Ca7Fe2O10 (P-1)
functional: r2SCAN+U
theoretical density: 3.48 g cm⁻³
formation energy with respect to competing phases: 75 meV per atom

monoclinic Ge2 Ni1 O6 Zn1 (C2/c)
functional: r2SCAN+U
maximum magnetic moment on an individual atom: 1.71 Bohr magnetons
magnetisation μ_0M: 0.00 T
energy gain of the FM state over the most stable alternative spin configuration: -2 meV per magnetic atom

orthorhombic Ni1 P1 Sc1 (Pnma)
functional: DFT (r2SCAN)
total magnetic moment per atom: 0.00 μB/atom

cubic B1 In1 Y3 (Pm-3m)
functional: DFT (r2SCAN)
theoretical density: 5.06 g cm⁻³
formation energy with respect to competing phases: 83 meV per atom
energy of cohesion: 4.59 eV per atom
DOS at the Fermi level: 0.96 per eV per atom

tetragonal O4 Pa1 Si1 (I4_1/amd)
functional: DFT (r2SCAN)
V/N: 13.0 Å3/atom

cubic Ir1 Mn1 P1 (F-43m)
functional: DFT (r2SCAN)
formation energy from the elements: -0.45 eV per atom

tetragonal Ag1 Ga1 I4 (I-4)
functional: a learned potential, quasi-harmonic to first order, on a structure that the potential relaxed and DFT didn't
orientationally averaged coefficient of linear thermal expansion α at 300 K from a machine-learned interatomic potential: 31.3 ×10⁻⁶ K⁻¹
average Grüneisen parameter at 300 K from a machine-learning potential: 1.08
constant-volume temperature derivative of pressure at 300 K from a machine-learned force field: 1.16 MPa/K
a-axis CTE at 300 K (MLIP): 39.6 ×10⁻⁶ K⁻¹
b-axis CTE at 300 K (ML potential): 39.6 ×10⁻⁶ K⁻¹
α_c (300 K, MLIP): 14.6 ×10⁻⁶ K⁻¹

monoclinic Li1 Na1 Ni2 O4 (C2/m)
functional: r2SCAN+U
theoretical bandgap energy: 0.66 eV